Computed values

[vdW-DF3-opt2] NbPtSi (Imma, orthorhombic): electronic DOS in a window of about ±0.2 eV centered on the Fermi energy = 0.449 states/eV per atom
[GGA-PBEsol] FeCoPd5 (R3m): electronic DOS in a window of about ±0.2 eV centered on the Fermi energy = 0.981 states/eV per atom, degree of spin polarisation around E_F = -54.29 %, maximum local spin moment = 2.970 μ_B
[LDA] FeIrAs (P6̄2m, hexagonal): electronic DOS in a window of about ±0.2 eV centered on the Fermi energy = 0.565 states/eV per atom, degree of spin polarisation around E_F = -65.09 %, maximum local spin moment = 2.176 μ_B
[LDA] W₂Ru₅ (R3̄m, rhombohedral): electronic DOS in a window of about ±0.2 eV centered on the Fermi energy = 1.128 states/eV per atom
[mBEEF] Fe₂IrRh₃Pt₃ (Cm, monoclinic), +1.5% isotropic strain within the (010) plane (remark: not the ground state): electronic DOS in a window of about ±0.2 eV centered on the Fermi energy = 1.072 states/eV per atom, degree of spin polarisation around E_F = -2.15 %, maximum local spin moment = 3.338 μ_B
[MS-B86bl] BaSr₂Hg₄ (Immm, orthorhombic), -1.5% isotropic strain within the (001) plane: electronic DOS in a window of about ±0.2 eV centered on the Fermi energy = 0.763 states/eV per atom
[GGA-PBEsol] SrLiZnAs2 (I-4m2), on the lattice of SrPdZnAs2: electronic DOS in a window of about ±0.2 eV centered on the Fermi energy = 0.373 states/eV per atom
[BEEF-vdW] TaFeNi₂ (P4/mmm, tetragonal): electronic DOS in a window of about ±0.2 eV centered on the Fermi energy = 0.814 states/eV per atom, ⟨v_F⟩ = 1.863 10⁵ m/s, degree of spin polarisation around E_F = -90.40 %, maximum local spin moment = 1.143 μ_B, total-energy difference E − E_Amm2 = 1.54 meV atom⁻¹
[GW (G0W0@PBEsol)] NbIr (P4/mmm, tetragonal), under uniaxial strain of -1% in the [001] direction: electronic DOS in a window of about ±0.2 eV centered on the Fermi energy = 0.777 states/eV per atom, ⟨v_F⟩ = 6.357 10⁵ m/s
[TM] YAg (Cmcm, orthorhombic): electronic DOS in a window of about ±0.2 eV centered on the Fermi energy = 0.929 states/eV per atom, ⟨v_F⟩ = 3.143 10⁵ m/s
[HSE] TaRhCoHg (I4̄m2, tetragonal): electronic DOS in a window of about ±0.2 eV centered on the Fermi energy = 0.354 states/eV per atom, ⟨v_F⟩ = 6.549 10⁵ m/s
[GGA-PBEsol] Li2CaAg2As2 (R-3m), +1.5% uniaxial strain along [0001]: electronic DOS in a window of about ±0.2 eV centered on the Fermi energy = 0.139 states/eV per atom, E_strain = 0.917 meV atom⁻¹, uniaxial normal stress (compression negative) = 1.189 GPa